Calculated properties

| Compound | Case | Method | Remark | ¹⁷O C_Q [MHz] |
|---|---|---|---|---|
| am-In2O3 | O atom (bonded to 3 In; 3.81 Å from the defect) at an O vacancy holding one H (charge +1; as H on metal; the missing O was bonded to 4 In; nearest metals In at 2.0 Å, In at 2.5 Å, In at 2.6 Å, In at 3.0 Å and In at 3.7 Å) | LAK on r2SCAN geometries | such values missed their lab check; a learned potential made the glass | 4.70 |